DFT results

Task: estimate the r2SCAN result for LaYAl2O6 [I-42m].
Answer: cell volume per atom 10 Å3/atom